DFT results

r2SCAN run on BaAg2In [R-3m] finished: magnetization = 0.030 T, spin polarization at E_F = -17 %
r²SCAN+rVV10 run on Ba3Te2Br [C2/m] finished: average Bader volume per Ba atom = 30.5 Å3, average Bader volume per Te atom = 54.3 Å3, average Bader volume per Br atom = 42.7 Å3
r2SCAN run on Na3Ce2PuS6 [C2/m] finished: maximum spin moment within an atomic sphere = 4.74 μB
HSE06 run on BaBi2Te4 [Cmcm] finished: computed direct band gap = 0.99 eV, computed fundamental gap including spin–orbit effects = 0.00 eV
r²SCAN+rVV10 run on Ba3BiI3 [Pm-3m] finished: formation energy relative to the convex hull = 22 meV/atom, cohesive energy (E_coh) = 3.72 eV atom⁻¹, crystallographic density D_x = 4.82 g cm⁻³, SOC-corrected formation energy = -1.763 eV atom⁻¹
r2SCAN run on ZrNiRuGa [F-43m] finished: E_f = -0.52 eV atom⁻¹
r²SCAN+U run on BaV2(P2O7)2 [P-1] finished: opposite-spin valence band edge below the VBM = 1.88 eV, CBM offset between the two spin channels = 1.27 eV
r²SCAN+rVV10 run on K8SrTe6 [I-42m] finished: perceptual lightness L* = 39, color coordinate a* = 3, CIE b* = -9, metric chroma C*_ab = 9